Simulation summary

substrate-free Hf<sub>0.5</sub>Zr<sub>0.5</sub>O<sub>2</sub> film 6 cation layers thick, cut parallel to the (110) plane of the tetragonal P42/nmc crystal, indexed on a 3.6 × 3.6 × 5.2 Å cell, Hf and Zr in alternate planes, with 1 × (3 O replaced by 2 N) on each face per 26 Å² cell by r2SCAN+rVV10 (remark: not checked against measurements; it may have no barrier to the lower form; only metastable) => polar displacement of the cations relative to the anions in the film's middle (in-plane magnitude) 0.015 Å, polar displacement of the cations relative to the anions in the film's middle (out-of-plane magnitude) 0.013 Å
substrate-free HfO<sub>2</sub> film 5 cation layers thick, cut parallel to the (101) plane of the tetragonal P42/nmc crystal, indexed on a 3.6 × 3.6 × 5.2 Å cell, with 4 × (O replaced by 2 F) on each face per 45 Å² cell by r2SCAN+rVV10 (remark: not checked against measurements; it may have no barrier to the lower form; only metastable) => polar displacement of the cations relative to the anions in the film's middle (in-plane magnitude) 0.078 Å, polar displacement of the cations relative to the anions in the film's middle (out-of-plane magnitude) 0.001 Å